Computed values

Compound, Symmetry, Case, Theory, Remark, Result, observed
Bi1 S3 Sb1, "P-1, #2", "point defect Liᵢ[0], 30-atom cell", PBE+D3(BJ), -, maximum change in position of a host atom 0.259 Å, -
ZrO2, P42/nmc, "Sb substituting for Zr, 1 in 8", GGA-PBE, -, calculated maximum gap around the Fermi energy 1.892 eV; calculated energy of the lowest unoccupied state relative to the highest occupied state 0.238 eV, "undoped ZrO2 (tetragonal, P42/nmc): band gap 5.8 eV"
Cl8 Cu1 Fe1 Li4, "C2/m, #12", -, r²SCAN, -, density of states within about 0.4 eV of the Fermi energy 0.142 states/eV per atom; spin polarisation in the vicinity of the Fermi level -86.62 %; highest spin magnetic moment among all atomic sites 3.745 Bohr magnetons, -
C15 ZrV₂, -, "point defect Hᵢ[0], 24-atom cell, V-rich", GGA-PBEsol, -, defect formation enthalpy ΔHf -0.85 eV, -
Sb4S3SeTe2, -, "Sn substituting for Sb (site 3 of 4) in a sheet, 1 in 16", PW91, doubtful, net μ_spin per cell 0.353 Bohr magnetons; highest spin magnetic moment among all atomic sites 0.040 Bohr magnetons, -
α-Ga₂O₃, -, "point defect Liᵢ[0], 40-atom cell, O-rich", MACE-MPA-0 (machine-learned potential), -, defect formation enthalpy ΔHf -0.89 eV, -
Ag3AsSe4, I-42m, "Hg substituting for Ag (site 1 of 2), 1 in 12", GGA-PBEsol, -, substitution energy -0.12 eV, -
In2AlGaS6, R3, -, PET-MAD-S 1.6 (machine-learned potential), -, ΔEf -0.83 eV atom⁻¹, -
HfZrN, Pmn21, "neutral Hf-on-Zr antisite, 24-atom cell, from the pure elements", r²SCAN, -, defect formation enthalpy ΔHf 0.07 eV, -
Bi2 Sb4 Se6 Te3, "C2/m, #12", "sheet, 1 layer", PBE0@PBE, -, calculated lowest direct bandgap 1.948 eV, -
Ge1 Si2 Sn1, "P-4m2, #115", "point defect Ge_Si[0], 32-atom cell, from the pure elements", GGA-PBE, doubtful: it includes the strain energy of another functional's geometry, defect formation enthalpy ΔHf -0.09 eV, -
C40 VSi₂, "P6₂22, #180", -, r²SCAN, -, a-axis lattice constant 4.534 Å; c-axis lattice parameter 6.322 Å, a = 4.572 Å (hexagonal)
Hf1 Se1 Te1, "P3m1, #156", -, rev-vdW-DF2, -, density of states within about 0.4 eV of the Fermi energy 0.232 states/eV per atom, -
Mo2 N3 Zr1 (010) surface, "Cmc2₁, #36", 7.5 Å film, GGA-PBEsol, -, surface energy γ 1.97 J/m2, -
Ni1 Pd1 Pt2 Si4, "Pm, #6", -, RPBE, -, density of states within about 0.4 eV of the Fermi energy 0.292 states/eV per atom, -
Al2 In1 (10-10) surface, "P-3m1, #164", 15.9 Å film, GGA-PBEsol, -, density of states within about 0.2 eV of the Fermi energy 0.430 states/eV per atom, -